First-principles data

B2 HfIr; vdW-DF-cx; D(E) averaged from about 0.2 eV below to about 0.2 eV above E_F 0.878 states/eV per atom; Fermi-surface average of v_F 5.959 10⁵ m/s
Ru2AgCu3 in Amm2, #38, -1.5% [001] uniaxial strain; DFT-r2SCAN; D(E) averaged from about 0.2 eV below to about 0.2 eV above E_F 1.047 states/eV per atom; energy difference ΔE with respect to the unstrained lattice 1.440 meV atom⁻¹; uniaxial stress (+ tensile, − compressive) -2.316 GPa
OsRuRh8 in P2/m, #10, (100)-plane biaxial strain: -3%, cell clamped out of plane; DFT-r2SCAN (remark: doubtful: the average over energy may be far from the value at the Fermi level itself, and can even change the other way); D(E) averaged from about 0.2 eV below to about 0.2 eV above E_F 1.037 states/eV per atom
Mg5Sn3 in P4/mmm, #123; DFT-r2SCAN; D(E) averaged from about 0.2 eV below to about 0.2 eV above E_F 0.378 states/eV per atom
CoPt2Ni5 in I4/mmm, -1.5% uniaxial strain along [001]; DFT-PBEsol; D(E) averaged from about 0.2 eV below to about 0.2 eV above E_F 1.373 states/eV per atom; spin polarization near the Fermi level -66.48 %; maximum site-projected spin moment 1.866 μB; energy difference ΔE with respect to the unstrained lattice 1.035 meV atom⁻¹; uniaxial stress (+ tensile, − compressive) -1.950 GPa
Pd3In in Pm-3m, +1.6% uniaxial strain along [111], other dimensions held; DFT-HSE06; D(E) averaged from about 0.2 eV below to about 0.2 eV above E_F 0.418 states/eV per atom; Fermi-surface average of v_F 6.468 10⁵ m/s
V3Ag in Pm-3m, #221; r2SCAN+rVV10; D(E) averaged from about 0.2 eV below to about 0.2 eV above E_F 1.625 states/eV per atom; Fermi-surface average of v_F 2.412 10⁵ m/s
YPdHg in P-62m, #189; DFT-PBEsol; D(E) averaged from about 0.2 eV below to about 0.2 eV above E_F 0.680 states/eV per atom
CoIr3 in Pm-3m, #221; PBEsol+SOC; D(E) averaged from about 0.2 eV below to about 0.2 eV above E_F 1.358 states/eV per atom
AlYCu2 in Fm-3m, #225; DFT-PBEsol; D(E) averaged from about 0.2 eV below to about 0.2 eV above E_F 0.377 states/eV per atom; Fermi-surface average of v_F 6.155 10⁵ m/s; arithmetic mean of the Voigt and Reuss shear moduli 29.67 GPa; Hill-averaged Young's modulus 81.20 GPa; elastic tensor component C11 151.4 GPa; elastic tensor component C12 78.38 GPa
Ni2In-type dicobalt germanide; DFT-r2SCAN; D(E) averaged from about 0.2 eV below to about 0.2 eV above E_F 0.896 states/eV per atom
Sc3TaCo4 in P4/mmm, #123; TPSS; D(E) averaged from about 0.2 eV below to about 0.2 eV above E_F 0.895 states/eV per atom